When Co₅Ni₂SiGe₃ [P-6m2] (at 3 GPa) is calculated with DFT-r2SCAN, the magnetization M is 0.4 Bohr magnetons per atom.